Formula  Case  Functional  Result
O at a subsurface interstitial site of Ru(0001)  the most weakly bound atom of an adsorbed layer of 5.2 O atoms/nm² (3 per cell), with the others left on the surface, most stable site up to 2.15 Å deep  rev-vdW-DF2  maximum host displacement Δr_max due to all O atoms in the cell 0.78 angstrom; lattice distortion energy of the host per cell, induced by all O atoms together 2.64 eV
transition state for O diffusion into Pd(100)  1.6 O atoms/nm², between its most stable site up to 2.15 Å deep and that 2.15 to 4.3 Å deep  rev-vdW-DF2  maximum displacement of the host atoms 0.57 angstrom; elastic energy of the host crystal 1.36 eV
subsurface C_i beneath Co/Si-terminated CoSi(100)  1.3 C atoms/nm², most stable site up to 2.15 Å deep  rev-vdW-DF2  maximum displacement of the host atoms 0.78 angstrom; elastic energy of the host crystal 1.46 eV
adsorbed P atom on the Rh(110) surface  1.6 P atoms/nm², most stable site  rev-vdW-DF2  maximum displacement of the host atoms 0.13 angstrom; elastic energy of the host crystal 0.17 eV
F(ads) on the (Al,Sc)-terminated (111) face of Al3Sc  1.1 F atoms/nm², most stable site  rev-vdW-DF2  maximum displacement of the host atoms 0.27 angstrom; elastic energy of the host crystal 0.24 eV
subsurface interstitial H under the stepped Ir(211) surface  1.4 H atoms/nm², most stable site up to 2.15 Å deep  rev-vdW-DF2  maximum displacement of the host atoms 0.14 angstrom; elastic energy of the host crystal 0.31 eV
adsorbed H atom on the Mo(110) surface  1.8 H atoms/nm², most stable site  rev-vdW-DF2  maximum displacement of the host atoms 0.04 angstrom; elastic energy of the host crystal 0.03 eV
F adsorbed on Si-terminated NiSi2(111)  2.0 F atoms/nm², most stable site  rev-vdW-DF2  maximum displacement of the host atoms 0.04 angstrom; elastic energy of the host crystal 0.03 eV